{"compound": "amorphous InGaZnO4 of low density (4.75 g/cm³)", "system": "O atom (bonded to 2 In and 1 Ga; 3.45 Å from the defect) at an O vacancy (charge +2; the missing O was bonded to 3 In; nearest metals In at 2.2 Å, In at 2.3 Å, In at 2.6 Å, Ga at 3.3 Å and Zn at 3.7 Å)", "method": "r²SCAN", "remark": "such values missed their lab check; a learned potential made the glass; includes a lasting rearrangement of the glass", "quadrupole coupling C_Q of ¹⁷O [MHz]": 4.01, "field-gradient asymmetry η": 0.62}